Calculated properties

otherwise H-covered Ge(110), reaction B2H6(g) → BH3* + BH3(g) (dissociative adsorption) at two bonded surface atoms (bare Ge and bare Ge), 1.36 nm² cell / r²SCAN+rVV10 (remark: not checked against measurements) / adsorption energy before reaction, E(adsorbed) − E(separated): -0.29 eV / reaction energy after desorption of the gaseous product, relative to the separated reactants: 1.04 eV / reaction energy from separated reactants to separated products, best site found: 0.95 eV
Ru(0001) bearing 1.0 terrace Cl per nm², etch step *RuO2 + *Cl → RuO2Cl(g) (the Ru is an adatom, and takes Cl from the terrace), 1.01 nm² supercell / r²SCAN+rVV10 (remark: not checked against measurements) / E_rxn to the adsorbed product (lowest-energy configuration found): 0.63 eV
N(CH3)2 overlayer on tetragonal MoSi2(112) with Si termination, supercell area of 1.24 nm² / rev-vdW-DF2 (remark: the surface itself rearranges; a forced packing, past saturation) / work function at a coverage of 7.3 per nm²: 3.18 eV / Δq_Bader per adsorbate (mean, negative for electron gain) at 7.3 nm⁻²: -0.76 e
one Hf atom on a substrate-free 1T-PtS2 single layer with an isolated S vacancy in the upper atomic plane of S, as adsorbed, bottom-side approach / r²SCAN+rVV10 (remark: this method missed its lab check) / height relative to the layer mid-plane (negative below): -2.34 Å